Simulation summary

formula  symmetry  system  functional  remark  result
TaCl3Br  C2/m  -  r2SCAN+D3(BJ)  -  me* 2.16 m_0
Zr4N  Pm-3m  S substituting for N, 1 in 8  LDA  -  density of states N(E) averaged over approximately EF ± 0.4 eV 0.864 states/eV per atom
Sr2Ir3PtGa4  P-4m2  Al substituting for Ga (site 1 of 3), 1 in 16  HSE06  -  density of states N(E) averaged over approximately EF ± 0.4 eV 0.295 states/eV per atom
V4Mo2MnFe  Pmm2, No. 25  -  LDA  -  calculated energy gap 0.0 eV
Zr2TiN2  C2/m  -  r²SCAN  -  E_f -1.6 eV per atom
VMo2CrO6  R3, No. 146  -  mBEEF  doubtful  highest spin moment of any atom 2.260 Bohr magnetons
ZrAuCu  -  film, in (100) orientation,, approx. thickness 8 Å, Ag instead of the outermost Au  GGA-PBEsol  -  work function 4.0 eV
SrAg2SiSSe3  P1, No. 1  -  MN15  -  calculated largest Eg near the Fermi energy 2.593 eV; calculated energy gap between occupied and unoccupied states 2.593 eV